First-principles data

Calculations on oxygen vacancy near the Al2O3/In0.5Ga0.5As(110) interface (2.5 Å into the amorphous Al2O3 from interface 2, the lower (110) face of In0.5Ga0.5As against Al2O3, at a site bonded to 3 Al) with HISS (remark: one site in one model; includes a wider rearrangement of the stack; not converged with the cell's size; a lower structure may be missing; the same calculation in HSE06 missed its lab check) yield an effective Hubbard correlation energy U of the defect at charge +1 of -1.48 eV. With TASK, we obtain for an O vacancy near the interface of HfO2/SiO2 on Si(001) (model 2) (2.8 Å into the amorphous SiO2 from interface 3, the second interface of SiO2 with HfO2, at a site bonded to 2 Si) (remark: one site in one model; the carrier is trapped on other atoms nearby; its rebonding leaves an atom further out short of a bond; the defect moves or rebonds away from this site; not converged with the cell's size; the same calculation in HSE06 missed its lab check) an effective Hubbard correlation energy U of the defect at charge +1 of -3.07 eV. With TASK, we obtain for N at the O site near the SiO2-on-GaN polar-face interfaces (N-face (000-1) GaN/a-SiO2 interface 2, site 6.0 Å into the SiO2, bonded to 2 Si) (remark: one site in one model; the same calculation in HSE06 missed its lab check) an effective Hubbard correlation energy U of the defect at charge 0 of 2.22 eV. With HSE, we obtain for interstitial O near the interface of SiO2 on the polar faces of 4H-SiC (0.4 Å into the amorphous SiO2 from interface 2, the C face, (000-1), of 4H-SiC against SiO2, bonded to 1 C + 1 Si at charge +1, bonded to 3 Si at charge -2) (remark: one site in one model; this method missed its lab check) an effective Hubbard correlation energy U of the defect at charge 0 of 4.85 eV and an effective Hubbard correlation energy U of the defect at charge -1 of -1.02 eV. Calculations on V_Ga near the interface of pseudomorphic In0.5Ga0.5As on InP(001) (d = 8.1 Å from interface 1 into In0.5Ga0.5As, NN: 4 As) with TASK (remark: one site in one model; a broken-symmetry spin state; the same calculation in HSE06 missed its lab check) yield an effective Hubbard correlation energy U of the defect at charge -2 of 0.36 eV. Calculations on interstitial O near the interface of amorphous HfO2 on amorphous InGa3Zn2O8 (5.9 Å into the amorphous InGa3Zn2O8 from interface 1, bonded to 1 Ga + 1 O + 1 Zn at charge 0, bonded to 3 Ga at charge -2) with r²SCAN (remark: one site in one model; includes a wider rearrangement of the stack; the defect moves or rebonds away from this site; not converged with the cell's size; its depth differs with its charge; the same calculation in HSE06 missed its lab check) yield an effective Hubbard correlation energy U of the defect at charge -1 of -0.60 eV. With HSE, we obtain for V_Ga near the interface of pseudomorphic Al0.25Ga0.75N on GaN(0001) (Al0.25Ga0.75N side, 4.2 Å from interface 1, adjacent GaN (0001) with Ga polarity, 4 N bonded site) (remark: one site in one model; the defect moves or rebonds away from this site; not converged with the cell's size; this method missed its lab check) an effective Hubbard correlation energy U of the defect at charge +3 of 0.98 eV. With HSE, we obtain for N at the O site near the SiO2-on-Al0.25Ga0.75N polar-face interfaces (2.1 Angstrom into the amorphous SiO2 layer from interface 2, the N-face (000-1) Al0.25Ga0.75N/SiO2 interface, site bonded to 1 Ga, 1 Si) (remark: one site in one model; this method missed its lab check) an effective Hubbard correlation energy U of the defect at charge +1 of 0.80 eV and an effective Hubbard correlation energy U of the defect at charge 0 of 0.55 eV. Calculations on interstitial O near the interface of monoclinic HfO2(001) on amorphous SiO2 (2.3 Å into the monoclinic HfO2 from interface 2, bonded to 3 Hf at charge 0, bonded to 3 Hf at charge -2) with HSE (remark: one site in one model; the defect moves or rebonds away from this site; its depth differs with its charge; this method missed its lab check) yield an effective Hubbard correlation energy U of the defect at charge -1 of -0.33 eV. With r²SCAN, we obtain for near-interface N_O in an a-SiO2/a-InGaZnO4 stack (distance to interface 1 = 6.5 Å, in a-InGaZnO4, nearest neighbors 1 × Ga, 1 × In, 1 × Zn) (remark: one site in one model; includes a wider rearrangement of the stack; not converged with the cell's size; an unsure charge correction; the same calculation in HSE06 missed its lab check) an effective Hubbard correlation energy U of the defect at charge +3 of -0.61 eV. With HISS, we obtain for near-interface N_O in an a-Al2O3/a-In3GaZn2O8 stack (distance to interface 1 = 6.9 Å, in a-In3GaZn2O8, nearest neighbors 1 × Ga, 1 × In, 2 × Zn) (remark: one site in one model; includes a wider rearrangement of the stack; not converged with the cell's size; its depth differs with its charge; the same calculation in HSE06 missed its lab check) an effective Hubbard correlation energy U of the defect at charge +4 of -0.10 eV and an effective Hubbard correlation energy U of the defect at charge +3 of 0.31 eV. Calculations on a Ga vacancy near the Al2SiO5/GaN(0001) interface (6.1 Å deep in GaN from interface 1, the Ga-polar (0001) face of GaN in contact with Al2SiO5, 4-fold N coordinated) with HSE (remark: one site in one model; a broken-symmetry spin state; this method missed its lab check) yield an effective Hubbard correlation energy U of the defect at charge 0 of 0.62 eV. With HISS, we obtain for O_i defect in amorphous In-Ga-Zn oxide, cation ratio In:Ga:Zn = 2:1:1 (where the defect of charge 0 is a peroxide species, first O coordinated to Ga at 2.05 Å and In at 2.49 and 2.60 Å, second to In at 2.15 and 2.21 Å) (remark: a learned potential made the glass; not checked against measurements, and a related check on crystals missed; a single hole may be bound too weakly; one site in one model; includes a lasting rearrangement of the glass; a lower form of another sort isn't counted) an effective U parameter (correlation energy) of -1.86 eV. With r²SCAN, we obtain for an O vacancy near the interface of amorphous ZrO2 on amorphous Al2O3 (5.2 Å into the amorphous Al2O3 from interface 1, at a site bonded to 3 Al) (remark: one site in one model; a nearby site is lower; a lower state of another sort isn't counted; a lower structure may be missing; the same calculation in HSE06 missed its lab check) an effective Hubbard correlation energy U of the defect at charge +1 of -0.17 eV. Calculations on an H interstitial near the interface of pseudomorphic In0.5Ga0.5P with GaAs(001) (5.3 Å into In0.5Ga0.5P from interface 1, bonded to 1 P in charge state +1 and to 1 Ga in charge state -1) with TASK (remark: one site in one model; its depth differs with its charge; the same calculation in HSE06 missed its lab check) yield an effective Hubbard correlation energy U of the defect at charge 0 of -0.91 eV. Calculations on O_i defect in amorphous In-Ga-Zn oxide, cation ratio In:Ga:Zn = 3:2:1 (at a site where it rests at charge 0 as a peroxide ion, with O bonded to Ga at 1.89 Å, Ga at 2.06 Å, and O bonded to Ga at 2.08 Å, In at 2.15 Å, In at 2.34 Å) with HSE (remark: a learned potential made the glass; not checked against measurements, and a related check on crystals missed; a single hole may be bound too weakly; one site in one model) yield an effective U parameter (correlation energy) of -0.82 eV. Calculations on interstitial H near the interface of SiO2 on relaxed Si0.25Ge0.75(001) (1.2 Å into the amorphous SiO2 from interface 2, bonded to 1 Ge at charge +1, bonded to 1 Si at charge -1) with HSE (remark: one site in one model; its rebonding leaves an atom further out short of a bond; its depth differs with its charge; this method missed its lab check) yield an effective Hubbard correlation energy U of the defect at charge 0 of -0.17 eV. With HISS, we obtain for S_O near the a-HfO2/monolayer WS2 interface (at a depth of 1.3 Å in amorphous HfO2 from interface 1, 3-fold coordinated by Hf) (remark: one site in one model; includes a wider rearrangement of the stack; the same calculation in HSE06 missed its lab check) an effective Hubbard correlation energy U of the defect at charge +1 of -0.94 eV. Calculations on interstitial-type O defect near the boundary of non-crystalline HfO2 on non-crystalline In2O3 (located 2.4 Å from interface 1 within a-HfO2, at q = +2 bonded to 1 Hf + 2 O, at q = -2 bonded to 2 Hf + 2 In) with TASK (remark: one site in one model; the defect moves or rebonds away from this site; the same calculation in HSE06 missed its lab check) yield an effective Hubbard correlation energy U of the defect at charge 0 of 1.06 eV and an effective Hubbard correlation energy U of the defect at charge -1 of -0.86 eV. With HISS, we obtain for interstitial molecular O2 in amorphous gallium zinc oxide (Ga:Zn = 1:2) (at a site beside a void where it rests at charge 0 as a triplet O2 molecule, with O–Zn bonds of 2.46 Å and 2.36 Å) (remark: a learned potential made the glass; not checked against measurements, and a related check on crystals missed; one site in one model) an effective U parameter (correlation energy) of 0.56 eV. Calculations on near-interface Ga_Hf in an a-HfO2/a-In3GaZn2O8 stack (at a depth of 0.1 Å in amorphous In3GaZn2O8 from interface 1, 6-fold coordinated by O) with r²SCAN (remark: one site in one model; involves a charge at which the stack's own anions bond to each other; the same calculation in HSE06 missed its lab check) yield an effective Hubbard correlation energy U of the defect at charge 0 of -0.36 eV. Calculations on aluminum vacancy near the Al2O3/Al0.25Ga0.75N(0001) interface (0.8 Å inside Al0.25Ga0.75N from its Ga-polar (0001) interface with Al2O3 (interface 1), bonded to 3 N and 1 O) with TASK (remark: one site in one model; the same calculation in HSE06 missed its lab check) yield an effective Hubbard correlation energy U of the defect at charge -2 of 0.58 eV. With TASK, we obtain for interstitial-type O defect near the boundary of non-crystalline Al2O3 on non-crystalline InGa3Zn2O8 (depth 0.8 Å in amorphous InGa3Zn2O8 measured from interface 1, bonds to 1 O and 1 Zn in the +1 charge state and to 1 Al, 1 Ga and 1 Zn in the -2 state) (remark: one site in one model; includes a wider rearrangement of the stack; the defect moves or rebonds away from this site; not converged with the cell's size; its depth differs with its charge; the same calculation in HSE06 missed its lab check) an effective Hubbard correlation energy U of the defect at charge -1 of -1.09 eV. Calculations on B_i in the interfacial region of Si4O5N2 on Si(001) (0.5 Å into the amorphous Si4O5N2 from interface 2, bonded to 1 O + 2 Si at charge +1, bonded to 1 N + 1 O + 1 Si at charge -1) with HISS (remark: one site in one model; includes a wider rearrangement of the stack; its depth differs with its charge; the same calculation in HSE06 missed its lab check) yield an effective Hubbard correlation energy U of the defect at charge 0 of -0.12 eV. With r²SCAN, we obtain for a Si vacancy near the interface of SiO2 on Si(001) (model 3) (3.4 Å into the Si from interface 1, at a site bonded to 4 Si) (remark: one site in one model; a nearby site is lower; a lower state of another sort isn't counted; includes a wider rearrangement of the stack; the same calculation in HSE06 missed its lab check) an effective Hubbard correlation energy U of the defect at charge 0 of 1.17 eV and an effective Hubbard correlation energy U of the defect at charge -1 of 0.43 eV. With TASK, we obtain for near-interface Ga_Hf in an a-HfO2/a-InGaZnO4 stack (at a depth of 2.0 Å in amorphous HfO2 from interface 2, 6-fold coordinated by O) (remark: one site in one model; involves a charge at which the stack's own anions bond to each other; not converged with the cell's size; the same calculation in HSE06 missed its lab check) an effective Hubbard correlation energy U of the defect at charge 0 of -0.76 eV. Calculations on a silicon vacancy near the interface of Hf0.5Zr0.5O2/SiO2 on the (001) surface of Si (site coordinated to 4 Si in the Si layer, 1.7 Å below its upper (001) interface with SiO2 (interface 1)) with TASK (remark: one site in one model; a nearby site is lower; a lower state of another sort isn't counted; the defect moves or rebonds away from this site; includes a wider rearrangement of the stack; the same calculation in HSE06 missed its lab check) yield an effective Hubbard correlation energy U of the defect at charge +1 of -0.62 eV and an effective Hubbard correlation energy U of the defect at charge 0 of 2.48 eV. Calculations on V_As near the Al0.25Ga0.75As/GaAs(001) interface, with the Al0.25Ga0.75As pseudomorphic (d = 3.5 Å from interface 1 into GaAs, NN: 4 Ga) with TASK (remark: one site in one model; the defect moves or rebonds away from this site; not converged with the cell's size; the same calculation in HSE06 missed its lab check) yield an effective Hubbard correlation energy U of the defect at charge -1 of 0.42 eV and an effective Hubbard correlation energy U of the defect at charge -2 of -0.42 eV. Calculations on interstitial H near the interface of amorphous La2O3 on amorphous SiO2 (1.6 Å into the amorphous La2O3 from interface 1, bonded to 1 La + 1 O at charge +1, bonded to 3 La at charge -1) with TASK (remark: one site in one model; the H stays a proton, with its electrons on the stack's own atoms; not converged with the cell's size; its depth differs with its charge; the same calculation in HSE06 missed its lab check) yield an effective Hubbard correlation energy U of the defect at charge 0 of -3.49 eV.